{"formula": "Ga2O3 (amorphous)", "case": "O atom (neighbours Ga at 1.86 Å (which has 5 O), Ga at 1.92 Å (6 O), Ga at 1.95 Å (5 O)), defect-free, melt-quenched sample 7, broadened by 1 eV, energy scale aligned to the experimental peak of ZnO", "xc": "r2SCAN with a full core hole", "remark": "such values missed their lab check; a learned potential made the glass", "onset energy of the oxygen K-edge NEXAFS spectrum at the 0.25 Mb level [eV]": 532.51, "centroid energy of the O K-edge absorption spectrum between 528 and 548 eV [eV]": 539.31, "O K-edge XANES peak energy (peak 1 of 3) [eV]": 534.4, "E_peak (O K-edge XAS, 2nd of 3 peaks) [eV]": 539.2, "O K-edge absorption peak energy (3rd of 3 peaks) [eV]": 542.8}
{"formula": "amorphous oxide with a metal composition of In:Ga:Zn = 2:1:3", "case": "O atom (neighbours Ga at 1.85 Å (which has 4 O), Ga at 1.86 Å (5 O), Zn at 1.91 Å (4 O)), defect-free, melt-quenched sample 1, broadened by 1 eV, energy scale aligned to the experimental peak of ZnO", "xc": "r2SCAN with a full core hole", "remark": "such values missed their lab check; a learned potential made the glass", "onset energy of the oxygen K-edge NEXAFS spectrum at the 0.25 Mb level [eV]": 532.72, "centroid energy of the O K-edge absorption spectrum between 528 and 548 eV [eV]": 539.04, "O K-edge XANES peak energy (peak 1 of 4) [eV]": 534.8, "E_peak (O K-edge XAS, 2nd of 4 peaks) [eV]": 538.1, "O K-edge absorption peak energy (3rd of 4 peaks) [eV]": 540.2, "O K-edge XAS peak position (4th of 4 peaks) [eV]": 543.5}
{"formula": "Ga-Zn-O in the amorphous phase (Ga:Zn at. ratio 1:5)", "case": "O atom (neighbours Zn at 1.93 Å (which has 4 O), Zn at 1.94 Å (4 O), Zn at 1.95 Å (4 O), Zn at 1.97 Å (4 O)), defect-free, melt-quenched sample 7, broadened by 1 eV, energy scale aligned to the experimental peak of ZnO", "xc": "r2SCAN with a full core hole", "remark": "such values missed their lab check; a learned potential made the glass", "onset energy of the oxygen K-edge NEXAFS spectrum at the 0.25 Mb level [eV]": 532.49, "centroid energy of the O K-edge absorption spectrum between 528 and 548 eV [eV]": 538.57, "E_peak of the O K-edge absorption (single peak) [eV]": 536.4}
{"formula": "underdense amorphous InGaZnO4 of density 5.24 g/cm³", "case": "O atom (neighbours Ga at 1.91 Å (which has 5 O), In at 2.03 Å (5 O), In at 2.15 Å (7 O), In at 2.51 Å (6 O)), defect-free, melt-quenched sample 2, broadened by 1 eV, energy scale aligned to the experimental peak of ZnO", "xc": "r2SCAN with half a core hole", "remark": "such values missed their lab check; a learned potential made the glass", "onset energy of the oxygen K-edge NEXAFS spectrum at the 0.25 Mb level [eV]": 531.31, "centroid energy of the O K-edge absorption spectrum between 528 and 548 eV [eV]": 538.81, "O K-edge XANES peak energy (peak 1 of 4) [eV]": 534.3, "E_peak (O K-edge XAS, 2nd of 4 peaks) [eV]": 536.1, "O K-edge absorption peak energy (3rd of 4 peaks) [eV]": 540.9, "O K-edge XAS peak position (4th of 4 peaks) [eV]": 544.2}
{"formula": "amorphous In-Ga oxide (In:Ga = 1:5)", "case": "O atom (neighbours Ga at 1.86 Å (which has 4 O), Ga at 1.89 Å (4 O), Ga at 1.95 Å (5 O)), defect-free, quenched sample 7, 1 eV broadening, energy scale calibrated to ZnO's measured peak", "xc": "r2SCAN with a full core hole", "remark": "such values missed their lab check; a learned potential made the glass", "onset energy of the oxygen K-edge NEXAFS spectrum at the 0.25 Mb level [eV]": 532.95, "centroid energy of the O K-edge absorption spectrum between 528 and 548 eV [eV]": 538.72, "O K-edge XANES peak energy (peak 1 of 3) [eV]": 534.4, "E_peak (O K-edge XAS, 2nd of 3 peaks) [eV]": 536.1, "O K-edge absorption peak energy (3rd of 3 peaks) [eV]": 545.0}
{"formula": "In-Zn-O in the amorphous phase (In:Zn at. ratio 2:1)", "case": "mean spectrum of 8 random O atoms, defect-free, melt-quenched sample 3, broadened by 1 eV, energy scale aligned to the experimental peak of ZnO", "xc": "r2SCAN with a full core hole", "remark": "such values missed their lab check; a learned potential made the glass", "onset energy of the oxygen K-edge NEXAFS spectrum at the 0.25 Mb level [eV]": 531.60, "centroid energy of the O K-edge absorption spectrum between 528 and 548 eV [eV]": 538.41, "E_peak of the O K-edge absorption (single peak) [eV]": 533.3}
{"formula": "Ga-Zn-O in the amorphous phase (Ga:Zn at. ratio 5:1)", "case": "O atom (neighbours Ga at 1.84 Å (which has 4 O), Ga at 1.89 Å (5 O), Zn at 2.02 Å (5 O)), defect-free, melt-quenched sample 8, broadened by 1 eV, energy scale aligned to the experimental peak of ZnO", "xc": "r2SCAN with half a core hole", "remark": "such values missed their lab check; a learned potential made the glass", "onset energy of the oxygen K-edge NEXAFS spectrum at the 0.25 Mb level [eV]": 532.72, "centroid energy of the O K-edge absorption spectrum between 528 and 548 eV [eV]": 538.99, "O K-edge XANES peak energy (peak 1 of 2) [eV]": 536.4, "E_peak (O K-edge XAS, 2nd of 2 peaks) [eV]": 538.0}
{"formula": "amorphous oxide with a metal composition of In:Ga:Zn = 4:1:1", "case": "O atom (neighbours Ga at 1.80 Å (which has 4 O), Ga at 1.91 Å (5 O), In at 2.08 Å (5 O)), defect-free, melt-quenched sample 6, broadened by 1 eV, energy scale aligned to the experimental peak of ZnO", "xc": "LAK with a full core hole on r2SCAN geometries", "remark": "such values missed their lab check; a learned potential made the glass", "onset energy of the oxygen K-edge NEXAFS spectrum at the 0.25 Mb level [eV]": 532.29, "centroid energy of the O K-edge absorption spectrum between 528 and 548 eV [eV]": 538.94, "O K-edge XANES peak energy (peak 1 of 2) [eV]": 534.6, "E_peak (O K-edge XAS, 2nd of 2 peaks) [eV]": 539.6}
{"formula": "In-Ga-O in the amorphous phase (In:Ga at. ratio 1:2)", "case": "O atom (neighbours Ga at 1.87 Å (which has 4 O), Ga at 1.88 Å (4 O), Ga at 1.97 Å (4 O)), defect-free, melt-quenched sample 8, broadened by 1 eV, energy scale aligned to the experimental peak of ZnO", "xc": "LAK with a full core hole on r2SCAN geometries", "remark": "such values missed their lab check; a learned potential made the glass", "onset energy of the oxygen K-edge NEXAFS spectrum at the 0.25 Mb level [eV]": 532.98, "centroid energy of the O K-edge absorption spectrum between 528 and 548 eV [eV]": 538.44, "O K-edge XANES peak energy (peak 1 of 2) [eV]": 534.8, "E_peak (O K-edge XAS, 2nd of 2 peaks) [eV]": 546.4}
{"formula": "Ga-Zn-O in the amorphous phase (Ga:Zn at. ratio 1:2)", "case": "O atom (neighbours Zn at 1.90 Å (which has 4 O), Zn at 1.93 Å (4 O), Zn at 1.98 Å (4 O), Zn at 2.08 Å (4 O)), defect-free, quenched sample 7, rearranged to a lower-energy structure, broadened by 1 eV, energy axis aligned to the experimental ZnO peak", "xc": "r2SCAN with half a core hole", "remark": "such values missed their lab check; a learned potential made the glass", "onset energy of the oxygen K-edge NEXAFS spectrum at the 0.25 Mb level [eV]": 532.01, "centroid energy of the O K-edge absorption spectrum between 528 and 548 eV [eV]": 539.13, "O K-edge XANES peak energy (peak 1 of 3) [eV]": 534.3, "E_peak (O K-edge XAS, 2nd of 3 peaks) [eV]": 537.6, "O K-edge absorption peak energy (3rd of 3 peaks) [eV]": 544.3}
{"formula": "Ga-Zn-O in the amorphous phase (Ga:Zn at. ratio 2:1)", "case": "O atom (neighbours Ga at 1.87 Å (which has 4 O), Ga at 1.91 Å (4 O), Zn at 2.02 Å (4 O)), defect-free, melt-quenched sample 8, broadened by 1 eV, energy scale aligned to the experimental peak of ZnO", "xc": "r2SCAN with a full core hole", "remark": "such values missed their lab check; a learned potential made the glass", "onset energy of the oxygen K-edge NEXAFS spectrum at the 0.25 Mb level [eV]": 532.35, "centroid energy of the O K-edge absorption spectrum between 528 and 548 eV [eV]": 538.50, "O K-edge XANES peak energy (peak 1 of 2) [eV]": 534.0, "E_peak (O K-edge XAS, 2nd of 2 peaks) [eV]": 541.5}
{"formula": "amorphous In-Ga-Zn oxide (In:Ga:Zn = 1:3:2)", "case": "O atom (neighbours Ga at 1.92 Å (which has 4 O), Ga at 1.99 Å (4 O), Ga at 2.07 Å (5 O), Zn at 2.16 Å (4 O)), defect-free, quenched sample 5, 1 eV broadening, energy scale calibrated to ZnO's measured peak", "xc": "r2SCAN with half a core hole", "remark": "such values missed their lab check; a learned potential made the glass", "onset energy of the oxygen K-edge NEXAFS spectrum at the 0.25 Mb level [eV]": 532.98, "centroid energy of the O K-edge absorption spectrum between 528 and 548 eV [eV]": 538.84, "O K-edge XANES peak energy (peak 1 of 2) [eV]": 534.8, "E_peak (O K-edge XAS, 2nd of 2 peaks) [eV]": 538.0}
{"formula": "amorphous oxide with a metal composition of In:Ga:Zn = 10:1:1", "case": "O atom (neighbours In at 2.05 Å (which has 5 O), In at 2.07 Å (6 O), In at 2.12 Å (5 O)), defect-free, melt-quenched sample 5, broadened by 1 eV, energy scale aligned to the experimental peak of ZnO", "xc": "r2SCAN with half a core hole", "remark": "such values missed their lab check; a learned potential made the glass", "onset energy of the oxygen K-edge NEXAFS spectrum at the 0.25 Mb level [eV]": 531.56, "centroid energy of the O K-edge absorption spectrum between 528 and 548 eV [eV]": 538.38, "O K-edge XANES peak energy (peak 1 of 2) [eV]": 534.6, "E_peak (O K-edge XAS, 2nd of 2 peaks) [eV]": 539.8}
{"formula": "amorphous oxide with a metal composition of In:Ga:Zn = 2:3:1", "case": "O atom (neighbours Ga at 1.90 Å (which has 4 O), Zn at 2.03 Å (4 O), In at 2.08 Å (4 O), In at 2.41 Å (5 O); 2.58 Å from the defect) at an O vacancy (charge +2; the missing O was bonded to 4 In; nearest metals In at 2.0 Å, In at 2.3 Å, In at 2.3 Å, In at 2.4 Å and Ga at 3.8 Å), broadened by 1 eV, energy scale aligned to the experimental peak of ZnO", "xc": "r2SCAN with a full core hole", "remark": "such values missed their lab check; a learned potential made the glass; includes a lasting rearrangement of the glass", "onset energy of the oxygen K-edge NEXAFS spectrum at the 0.25 Mb level [eV]": 532.16, "centroid energy of the O K-edge absorption spectrum between 528 and 548 eV [eV]": 538.22, "O K-edge XANES peak energy (peak 1 of 2) [eV]": 534.0, "E_peak (O K-edge XAS, 2nd of 2 peaks) [eV]": 537.1}
{"formula": "amorphous oxide with a metal composition of In:Ga:Zn = 5:1:6", "case": "O atom (neighbours Ga at 2.07 Å (which has 4 O), In at 2.16 Å (4 O), In at 2.18 Å (5 O), Zn at 2.18 Å (5 O); 2.15 Å from the defect) at an O vacancy (charge 0; the missing O was bonded to 2 In and 1 Ga; nearest metals In at 1.6 Å, Ga at 1.7 Å, In at 2.4 Å, Zn at 3.3 Å and In at 3.6 Å), broadened by 1 eV, energy scale aligned to the experimental peak of ZnO", "xc": "r2SCAN with a full core hole", "remark": "such values missed their lab check; a learned potential made the glass; it may ionize in a larger cell", "onset energy of the oxygen K-edge NEXAFS spectrum at the 0.25 Mb level [eV]": 531.11, "centroid energy of the O K-edge absorption spectrum between 528 and 548 eV [eV]": 538.17, "O K-edge XANES peak energy (peak 1 of 3) [eV]": 532.6, "E_peak (O K-edge XAS, 2nd of 3 peaks) [eV]": 541.5, "O K-edge absorption peak energy (3rd of 3 peaks) [eV]": 546.3}
{"formula": "amorphous oxide with a metal composition of In:Ga:Zn = 3:1:2", "case": "O atom (neighbours Ga at 1.86 Å (which has 4 O), Ga at 1.89 Å (4 O), Ga at 1.98 Å (3 O); 3.29 Å from the defect) at an O vacancy (charge 0; the missing O was bonded to 2 In, 1 Ga and 1 Zn; nearest metals In at 1.7 Å, Ga at 1.8 Å, In at 2.7 Å, Zn at 2.7 Å and Ga at 3.6 Å), broadened by 1 eV, energy scale aligned to the experimental peak of ZnO", "xc": "r2SCAN with a full core hole", "remark": "such values missed their lab check; a learned potential made the glass", "onset energy of the oxygen K-edge NEXAFS spectrum at the 0.25 Mb level [eV]": 532.39, "centroid energy of the O K-edge absorption spectrum between 528 and 548 eV [eV]": 538.53, "O K-edge XANES peak energy (peak 1 of 3) [eV]": 535.3, "E_peak (O K-edge XAS, 2nd of 3 peaks) [eV]": 539.0, "O K-edge absorption peak energy (3rd of 3 peaks) [eV]": 546.3}